First-principles data

1. Al4GeO8 (C2/m): GGA-PBEsol formation energy -2.8 eV per atom
2. GaAlSb2 (R3m), -1.2% biaxial strain in the (0001) plane: WC energy relative to the unstrained cell 3.426 meV/atom, mean in-plane stress, positive in tension -1.478 GPa
3. BaCo2O6 (P-31m): GGA-PBEsol net magnetic moment 0.4 μB per atom
4. Ta₅Ru₃ (P4/mmm): r²SCAN (remark: doubtful: the average over energy may be far from the value at the Fermi level itself, and can even change the other way) density of states within about 0.2 eV of the Fermi level 1.063 states/eV per atom
5. BaPbLu₄O₈ (Amm2), under biaxial strain of +1.5% in the (001) plane: MS0 computed smallest direct gap 3.200 eV
6. Mg₄NbS₄O (Cm): MACE-MPA-0 (machine-learned potential) highest zone-centre vibration of the computed cell 370.0 cm⁻¹
7. ZrIr₅P (P4/mmm): HSE computed band gap 0.0 eV
8. ZrTiSi₄ (C2/m): GGA-PBEsol formation energy -0.5 eV per atom
9. Hg₄SSe₂Te (R3m): r²SCAN+SOC volume 30 Å³ per atom
10. TiZr₂N (Immm), constrained to the HfZr₂N lattice: optPBE-vdW computed band gap 0.0 eV
11. Ti3Ru (Immm): GGA-PBEsol (remark: without LO-TO splitting) highest zone-center phonon frequency 289 cm⁻¹
12. CaRu2GeAs (I4mm): vdW-DF3-opt1 density of states within about 0.2 eV of the Fermi level 0.554 states/eV per atom
13. SnGe₂C (R3m), +2% equibiaxial strain in (0001), other strain components zero: r²SCAN density of states within about 0.2 eV of the Fermi level 0.049 states/eV per atom, energy relative to the unstrained cell 10.82 meV/atom, mean in-plane stress, positive in tension 4.247 GPa
14. MgAl₂GeN₄ (I4̄2m): HSE computed band gap 4.7 eV
15. K3RbMgAs2 (R3m): SevenNet-0 (machine-learned potential) (remark: without LO-TO splitting) highest zone-center phonon frequency 330 cm⁻¹
16. Ti4GaC2As (P-6m2): GGA-PBEsol formation energy -0.9 eV per atom
17. Cs₄BeSb₂ (R3̄m): HSE bulk modulus 11 GPa
18. CaPdRuGe₂ (I4̄m2): HSE volume 18 Å³ per atom
19. In₂AlGaSe₄ (C2): r²SCAN computed smallest direct gap 0.943 eV
20. Y₂Cu₂Sn (Cmmm): PET-OMat-S (machine-learned potential) shear modulus (Hill average) 33.55 GPa, Young's modulus (Hill average) 87.49 GPa, Poisson's ratio (Hill average) 0.304, longitudinal speed of sound in a polycrystal 4.237 km/s, transverse speed of sound in a polycrystal 2.248 km/s, elastic Debye temperature 270.3 K
21. TaNbRh₄Al₆ (I4/mmm): PET-OMat-S (machine-learned potential) formation energy -0.8 eV per atom
22. FrPdO₂ (Cmcm): r²SCAN+D3(BJ) density of states within about 0.2 eV of the Fermi level 0.675 states/eV per atom
23. Zr₄SbC₂As (P6̄m2): HSE03 computed band gap 0.0 eV
24. Si₃C (P3̄m1): PET-OMAD-S (machine-learned potential) (remark: without LO-TO splitting) highest zone-center phonon frequency 737 cm⁻¹